First-principles data

r2SCAN+rVV10 gives initially pristine α-MoO3(010) with HCl adsorbed at 5.4 nm⁻² (periodic surface cell, 1.29 nm² in area) (remark: a rebuilt layer, which a real surface needn't reach; the slab may be too thin) a mean Bader charge of lifted surface Mo bonded to 1 Cl from the added atoms, before modification of 2.80 e, an average Bader charge after modification on lifted surface Mo bonded to 1 added Cl of 2.65 e, a mean intact Mo–O back-bond length prior to modification for a raised surface Mo atom that binds 1 added Cl of 1.959 Å and a Mo–O bond length following modification, averaged over the intact back bonds of raised surface Mo bonded to 1 added Cl of 1.844 Å.
r2SCAN+rVV10 predicts that HBr-covered rutile GeO2(110) (0.9 HBr/nm², initially bare) (periodic surface cell, 1.07 nm² in area) (remark: sensitive to the slab's thickness) has a q_O from Bader analysis before modification, averaged over surface O that will bond to 1 added H of -1.23 e, a mean atoms-in-molecules (AIM) Bader charge after the modification for surface O having 1 added H in its coordination shell of -1.25 e, an average backbond length to Ge before the modification for surface O bound to 1 of the added H (intact backbonds only) of 1.787 Å and a d_bb(O–Ge), mean over intact back bonds, after modification, surface O bonded to 1 added H of 1.925 Å.